First-principles data

MoSnS2Se2 (space group P2/m, no. 10) by rev-vdW-DF2 -> N(E) within ~0.2 eV of EF 0.574 states/eV per atom
Ni3Pt2Fe3 (space group P-4m2, no. 115) by r²SCAN -> N(E) within ~0.2 eV of EF 0.700 states/eV per atom, spin polarisation in the vicinity of the Fermi level -60.46 %, max. atomic spin moment ms 3.216 μB
SnPbSb2 (space group P-6m2, no. 187) by rSCAN -> N(E) within ~0.2 eV of EF 0.203 states/eV per atom, mean Fermi velocity ⟨vF⟩ 7.245 10⁵ m/s
NiAs-type MnSb (space group P63/mmc, no. 194) by GGA-PBE -> N(E) within ~0.2 eV of EF 0.602 states/eV per atom, spin polarisation in the vicinity of the Fermi level -6.50 %, max. atomic spin moment ms 3.234 μB; vs experiment: ordered moment 3.3 μB (NiAs type, powder, for Mn, 293 K, magnetic form factor extrapolated to zero scattering vector, neutron diffraction)
CoPdSi2 (space group P21) by GGA-PBE -> N(E) within ~0.2 eV of EF 0.419 states/eV per atom
NbSiC2 (space group R3m, no. 160) by r2SCAN+rVV10 -> N(E) within ~0.2 eV of EF 0.442 states/eV per atom, mean Fermi velocity ⟨vF⟩ 3.436 10⁵ m/s
NiFeMn2 (space group P4mm, no. 99), uniaxial ε_[100] = +4.5%, ε⊥ = 0 by GGA-PBEsol (remark: doubtful) -> N(E) within ~0.2 eV of EF 1.155 states/eV per atom, mean Fermi velocity ⟨vF⟩ 2.948 10⁵ m/s, spin polarisation in the vicinity of the Fermi level 15.52 %, max. atomic spin moment ms 1.930 μB, E_strained − E_unstrained 23.99 meV/atom, uniaxial stress (+ tensile, − compressive) 15.36 GPa
hcp Hf by r²SCAN -> N(E) within ~0.2 eV of EF 0.664 states/eV per atom, mean Fermi velocity ⟨vF⟩ 4.611 10⁵ m/s